DFT results

According to r2SCAN+rVV10, BaSrMgSbAs (Cmc21, #36) has a mean Bader basin volume (Ba) of 29.9 Å³, a mean Bader basin volume (Sr) of 22.9 Å³, a mean Bader basin volume (Mg) of 8.2 Å³, a mean Bader basin volume (Sb) of 52.6 Å³ and a mean Bader basin volume (As) of 52.3 Å³.

At the r²SCAN level, U2OsC2 (I4/mmm, #139) shows a mean Bader basin volume (U) of 16.8 Å³, a mean Bader basin volume (Os) of 19.7 Å³ and a mean Bader basin volume (C) of 11.0 Å³.

According to r2SCAN+rVV10, RbLi2AsI6 (R-3, #148) has a mean Bader basin volume (Rb) of 30.1 Å³, a mean Bader basin volume (Li) of 4.1 Å³, a mean Bader basin volume (As) of 18.2 Å³ and a mean Bader basin volume (I) of 49.1 Å³.

At the r2SCAN+rVV10 level, TaBS (P-3m1, #164) shows a mean Bader basin volume (Ta) of 11.5 Å³, a mean Bader basin volume (B) of 8.6 Å³ and a mean Bader basin volume (S) of 22.0 Å³.